Simulation summary

Q: What does r2SCAN give for Pb3TeO6 [R-3]?
A: The electron mass (in the ab plane) is 0.84 m_e and the electron mass (along c) is 1.8 m_e.

Task: estimate the r2SCAN result for Ba3LaAu4 [P4/mmm].
Answer: volume 30 Å³/atom

Q: What does r2SCAN give for Zr3Ti3Ga2Si [P-62m]?
A: The nearest neighbours (Ti–Si) is 2.57 Å, the nearest neighbours (Ti–Ga) is 2.74 Å and the nearest neighbours (Zr–Si) is 2.86 Å.

Q: What does r2SCAN give for ZrPdSi3 [P2/m]?
A: The reflectance (450 nm) is 51 %, the reflectance (550 nm) is 54 %, the reflectance (633 nm) is 55 % and the reflectance (650 nm) is 55 %.

Q: What does r2SCAN give for Mg3W2Al18 [Fd-3m]?
A: The elastic constant (C11) is 181 GPa, the elastic constant (C12) is 60.4 GPa and the elastic constant (C44) is 72.7 GPa.

Q: What does r2SCAN give for padmaite (BiPdSe)?
A: The mean Bader basin volume (Bi) is 25.0 Å³, the mean Bader basin volume (Pd) is 19.0 Å³ and the mean Bader basin volume (Se) is 24.6 Å³.

Task: estimate the r²SCAN+rVV10 result for ordered Rb1.5K0.5CuSb [Pm].
Answer: energy of formation -0.4 eV/atom

Task: estimate the r2SCAN result for NiAuAs4 [P21/c].
Answer: electrons per atom (filled shells, As 4p) 3.4 and band centre from the Fermi level (filled shells, As 4p) -3.86 eV

Task: estimate the r²SCAN+U result for In6PuO12 [R-3].
Answer: electrons per atom (filled shells, In 5s) 0.5, band centre from the valence band top (filled shells, In 5s) -5.20 eV, electrons per atom (filled shells, In 5p) 0.7, band centre from the valence band top (filled shells, In 5p) -3.41 eV, electrons per atom (filled shells, Pu 6d) 1.6 and band centre from the valence band top (filled shells, Pu 6d) -3.84 eV

Q: What does r2SCAN give for TaV3Ga2 [C2/m]?
A: The electrons per atom (filled shells, Ta 5d) is 4.1, the band centre from the Fermi level (filled shells, Ta 5d) is -2.16 eV, the electrons per atom (filled shells, V 3d) is 3.9, the band centre from the Fermi level (filled shells, V 3d) is -1.46 eV, the electrons per atom (filled shells, Ga 4s) is 1.1 and the band centre from the Fermi level (filled shells, Ga 4s) is -7.22 eV.

Q: What does r²SCAN+U give for Cs2Mg3MoF12 [C2/m]?
A: The magnetisation is 0.082 T.

Task: estimate the r2SCAN result for Cr2As3 [C2/m].
Answer: elastic constant (C46) -11.8 GPa

Task: estimate the r2SCAN result for Ba2PdSn3 [Fmmm].
Answer: colour CIELAB (L*) 70, colour CIELAB (a*) -1, colour CIELAB (b*) 1 and colour CIELAB (C*) 2

Q: What does r2SCAN give for Sr2LaOsO6 [P21/c]?
A: The quadrupole coupling size (La) is 18.4 MHz and the highest NQR line (La) is 3.85 MHz.

Task: estimate the r2SCAN result for MnAu4Bi [P4/mmm].
Answer: quadrupole coupling size (Bi) 146 MHz and highest NQR line (Bi) 24.3 MHz

Task: estimate the r2SCAN result for ZrAl2B6 [P6/mmm].
Answer: absorption of a small sphere in water (400 to 700 nm) 15 μm²/μm³ and absorption of a small sphere in water (700 to 1350 nm) 6.3 μm²/μm³